HSE12 predicts that a silicon-on-gallium substitution (Si_Ga) in As₃GaIn₃N (P1, no. 1) (1 out of 4) has a density of states within about 0.4 eV of the Fermi energy of 0.074 states/eV per atom.
GGA-PBEsol gives MoCu5 (R-3c) a density of states within about 0.4 eV of the Fermi energy of 0.783 states/eV per atom.
HISS gives Mg4Ag3In (P4/mmm) a density of states within about 0.4 eV of the Fermi energy of 0.223 states/eV per atom.
AM05 predicts that Ni₁₂WZn₃ (P4/mmm, no. 123) has a density of states within about 0.4 eV of the Fermi energy of 1.024 states/eV per atom, a spin polarisation near the Fermi level of -28.53 % and a maximum atom-resolved spin moment of 0.413 μB.
r²SCAN gives a neutral nickel-on-aluminum antisite (Ni_Al) (site 1 of 5) in Ag₄Al₅Ni (Pm, no. 6) (40-atom host supercell) a density of states within about 0.4 eV of the Fermi energy of 0.289 states/eV per atom.
MS1 gives AuPt₆Sn (P4/mmm, no. 123) a density of states within about 0.4 eV of the Fermi energy of 0.874 states/eV per atom.
MVS gives Sc substituting for Ti in HfTiSi (P31m) (1 in 9) a density of states within about 0.4 eV of the Fermi energy of 0.563 states/eV per atom.
DFT-LDA gives the neutral yttrium vacancy (V_Y) (11-fold site) in AlSb₂Y₆ (P6̄2m, no. 189) (27-atom host supercell) a density of states within about 0.4 eV of the Fermi energy of 1.315 states/eV per atom.
TM predicts that ordered PtSSe₀.₈Te₀.₂ (P3m1, no. 156) has a density of states within about 0.4 eV of the Fermi energy of 0.246 states/eV per atom.
HSEsol predicts that Co3Pt2NiSi3 (P3m1) has a density of states within about 0.4 eV of the Fermi energy of 0.278 states/eV per atom.
DFT-LDA predicts that tantalum monoboride (Cmcm, no. 63) has a density of states within about 0.4 eV of the Fermi energy of 0.215 states/eV per atom.
rev-vdW-DF2 gives neutral hydrogen in an interstitial position (Hᵢ) in Au₄Ba₂GaGe₃ (P4̄m2, no. 115) (30-atom host supercell) (remark: doubtful: the average over energy may be far from the value at the Fermi level itself, and can even change the other way) a density of states within about 0.4 eV of the Fermi energy of 0.438 states/eV per atom.
rVV10 predicts that InPbTe (C2/m, no. 12) has a density of states within about 0.4 eV of the Fermi energy of 0.311 states/eV per atom.
GGA-PBEsol predicts that a phosphorus-on-germanium substitution (P_Ge) (site 6 of 7) in ordered Sn₀.₅Ge₀.₄₃₇₅Si₀.₀₆₂₅ (P1, no. 1) (1 out of 14) has a density of states within about 0.4 eV of the Fermi energy of 0.177 states/eV per atom.
r²SCAN gives a neutral tin-on-gold antisite (Sn_Au) (4-fold site) in AlAu₂BaSn (P4/nmm, no. 129) (30-atom host supercell) (remark: doubtful: a label or description may not fit the structure that was computed) a density of states within about 0.4 eV of the Fermi energy of 0.418 states/eV per atom.
DFT-LDA predicts that a cobalt-on-titanium substitution (Co_Ti) in AlNTi₂ MAX phase (1 out of 16) has a density of states within about 0.4 eV of the Fermi energy of 0.494 states/eV per atom, a spin polarisation near the Fermi level of -2.28 %, a total spin moment per cell of 1.409 μB and a maximum atom-resolved spin moment of 0.974 μB.
GGA-PBEsol gives a lithium-on-zinc substitution (Li_Zn) in AgSi₂SrZn (I4̄m2, no. 119) (1 out of 5) a density of states within about 0.4 eV of the Fermi energy of 0.246 states/eV per atom.
r²SCAN predicts that Hf2Ti2Mn3Ir (Pmmm) (remark: doubtful) has a density of states within about 0.4 eV of the Fermi energy of 0.709 states/eV per atom, a spin polarisation near the Fermi level of -68.89 %, a G_VRH of 73.01 GPa, a polycrystalline Young's modulus (Hill) of 188.7 GPa, a maximum atom-resolved spin moment of 1.345 μB and a mixing energy relative to Hf₄Mn₃Ir and Ti₄Mn₃Ir in the Pmmm structure of 42.40 meV/atom.
r²SCAN gives a cesium-on-barium substitution (Cs_Ba) (14-fold site) in Ba₅Bi₃ (P6₃/mcm, no. 193) (1 out of 20) a density of states within about 0.4 eV of the Fermi energy of 0.360 states/eV per atom.
GGA-PBEsol predicts that Lu substituting for Y (site 2 of 2) in LaY4Cu5 (P4/mmm) (1 in 16) has a density of states within about 0.4 eV of the Fermi energy of 0.769 states/eV per atom.
r²SCAN+SOC predicts that Nb₁₄SbTa (P4/mmm, no. 123) has a density of states within about 0.4 eV of the Fermi energy of 1.105 states/eV per atom.
r²SCAN-L predicts that a gallium-on-iron substitution (Ga_Fe) in CFeLaN (P4/nmm, no. 129) (1 out of 8) has a density of states within about 0.4 eV of the Fermi energy of 0.411 states/eV per atom, a spin polarisation near the Fermi level of -8.86 %, a total spin moment per cell of 10.95 μB and a maximum atom-resolved spin moment of 1.914 μB.
r²SCAN+SOC gives Ni₃Zn₄ (P6₃/m, no. 176) a density of states within about 0.4 eV of the Fermi energy of 0.548 states/eV per atom.
GGA-PBEsol predicts that a zinc-on-iron substitution (Zn_Fe) in FeNb₂V₃ (R3̄m, no. 166) (1 out of 4) has a density of states within about 0.4 eV of the Fermi energy of 1.009 states/eV per atom.